Calculated properties

| Compound | Space group | System | Method | Remark | Result |
|---|---|---|---|---|---|
| monoclinic ZrO2 | P21/c | interstitial Ta, in the lowest form on its migration path | DFT-PBEsol | a rival form or path lies close; not checked against measurements | charge-state +2 relaxation volume, Fermi level pinned to the valence band edge 15.3 Å^3; relaxation volume for q = +2, EF at the CBM 17.2 Å^3 |
| 4H-carborundum | - | sulfur dopant on a carbon site next to a vanadium dopant on a silicon site, charge-state-specific ground-state geometry | DFT-r2SCAN | not checked against measurements | defect relaxation volume for q = 0 14.1 Å^3; strain derivative of the formation energy in charge state 0 under tensile biaxial strain in the (001) plane -501 meV/%; strain sensitivity of the defect formation energy under [100] uniaxial tensile stress, signed minimum over orientations (q = 0) -207 meV/%; strain derivative of the defect formation energy for uniaxial stress along [100] (tensile strain positive), charge state 0, maximum over defect orientations -197 meV/% |
| elemental silicon | - | substitutional tin impurity next to a substitutional zinc impurity (SnSi–ZnSi), charge-state-specific ground-state geometry | DD-r2SCAN | - | charge-state -1 relaxation volume, Fermi level pinned to the valence band edge 12.5 Å^3; relaxation volume for q = -1, EF at the CBM 15.3 Å^3; sensitivity of the defect formation energy to biaxial tensile strain in the (001) plane, charge state -1, electron chemical potential at the VBM -98 meV/%; dE_f/dε for uniaxial stress ∥ [110] (ε > 0 in tension, q = -1, EF = E_VBM, min. over orientations) -77 meV/%; max. dE_f/dε over orientations (uniaxial stress ∥ [110], tensile ε > 0, q = -1, EF = E_VBM) -15 meV/% |
| gallium monoarsenide | - | rhodium dopant on a gallium site (RhGa), charge-state-specific ground-state geometry | DFT-r2SCAN | the spin is unsure | defect relaxation volume for q = 0 -2.3 Å^3; biaxial strain coefficient of the defect formation energy ((001) plane, tensile positive), lowest value over all orientations, charge state 0 -52 meV/%; maximum dE_f/dε over defect orientations for biaxial tensile strain in the (001) plane, charge state 0 44 meV/%; strain sensitivity of the defect formation energy under [110] uniaxial tensile stress, signed minimum over orientations (q = 0) -26 meV/%; strain derivative of the defect formation energy for uniaxial stress along [110] (tensile strain positive), charge state 0, maximum over defect orientations 22 meV/% |